formula, symmetry, theory, result, experiment
4H-SnSe2, P63mc, r2SCAN+rVV10, field gradient Vzz (Sn) 0.017 ×10²¹ V/m²; field gradient's asymmetry (Sn) 0.00, -
Sr₂TiO(AsO₄)₂, #9, r²SCAN, "electrons per atom (filled shells, O 2p) 5.0; band centre from the valence band top (filled shells, O 2p) -2.10 eV", -
MgNb₂C, #194, r²SCAN, colour CIELAB (L*) 76; colour CIELAB (a*) 1; colour CIELAB (b*) 10; colour CIELAB (C*) 10, -
rhombohedral AgBiSe₂, #166, r²SCAN, shear modulus 20.0 GPa; Young's modulus 54.1 GPa; Poisson ratio 0.35; density 7.93 g/cm³; hydrostatic bulk modulus 60.8 GPa; universal anisotropy index 0.31, "AgBiSe2 (room-temperature phase, hexagonal, P-3m1): density 7.94 g/cm³ (298 K, X-ray)"
K₂PO₄, #14, r²SCAN, electron mass (at 11° from a) 16 m_e; electron mass (at 11° from the normal to the ab plane) 34 m_e; electron mass (along b) 40 m_e, -
Y₂IrAu₃Ga₄, #115, r²SCAN, calculated band gap 0.00 eV, -
Sc₄Pt₅, #193, r²SCAN, mean Bader charge (Sc) 1.66 e; mean Bader charge (Pt) -1.33 e, -
LaInGe, #63, r²SCAN, absorption of a small sphere in water (400 to 700 nm) 13 μm²/μm³; absorption of a small sphere in water (700 to 1350 nm) 4.8 μm²/μm³, -
C14H16O2, P21, r2SCAN + spin-orbit coupling, valence spin splitting 0.00 meV; conduction spin splitting 0.00 meV, -
HfZr₂N₄, #63, r²SCAN, "electrons per atom (filled shells, Hf 5d) 2.0; band centre from the valence band top (filled shells, Hf 5d) -3.32 eV; electrons per atom (filled shells, Zr 4d) 2.0; band centre from the valence band top (filled shells, Zr 4d) -3.41 eV; electrons per atom (filled shells, N 2p) 4.2; band centre from the valence band top (filled shells, N 2p) -2.80 eV", -
CaNi₂SiP, #107, r²SCAN, formation energy -0.81 eV/atom, -
RhPd₅Au₆, #71, r²SCAN, resistivity times mean free path along worst axis 13.7 ×10⁻¹⁶ Ω m²; spin polarisation of current 65 %, -
Ti₅NbRu₆, #71, r²SCAN, plasma frequency 4.32 eV; rms Fermi velocity 6.21 ×10⁵ m/s; resistivity times mean free path 16.9 ×10⁻¹⁶ Ω m²; lowest plasma frequency 4.04 eV; highest plasma frequency 4.56 eV; resistivity times mean free path along best axis 15.1 ×10⁻¹⁶ Ω m², -
In₂PuO₆, #136, r2SCAN+U, formation energy -2.16 eV/atom, -
TmPtIn, P-62m, r²SCAN, volume 20.9 Å³/atom, -
PbAcCu2F8, I-4, r2SCAN+U, states at Fermi level with spin-orbit coupling 0.85 per eV per atom, -